According to HSE06 hybrid DFT, the FePdNi4(110) surface [C2/m] (6.4 Å film) has a theoretical bandgap of 0.00 eV.
At the r2SCAN+rVV10 level, Sn4SO2Se3Te2 [Pm] shows a DOS within ~0.4 eV of E_F of 0.176 states/eV per atom.
At the r2SCAN+SOC level, the Y2ScGe2(100) surface [P4/mbm] (10.9 Å film) (remark: doubtful: it includes the strain energy of another functional's geometry) shows a specific surface energy of 1.56 J/m².
According to HSE06 hybrid DFT, ScAlNb2O8 [Cm] has a theoretical maximum bandgap in the neighbourhood of the Fermi energy of 4.954 eV and a theoretical energy gap between occupied and unoccupied states of 4.954 eV.
At the PET-OMat-S (machine-learned potential) level, substitutional Zn on the Pd site (site 1 of 4) in YNb2Pd9 [I4/mmm] (1 in 18) shows a substitution energy of 0.52 eV.
At the r2SCAN meta-GGA level, the (110) surface of MgMo4Ir5 [P4/mmm] (7.8 Å film) shows a work function of 4.69 eV.
According to DFT (PBEsol), the La3Ni2Ge2(100) surface [Immm] (6.4 Å film) has a DOS within ~0.2 eV of E_F of 0.926 states/eV per atom.
According to HSE06 hybrid DFT, the (100) surface of SnPtO4 [Cmmm] (16.3 Å film) has an ionization potential of 8.07 eV.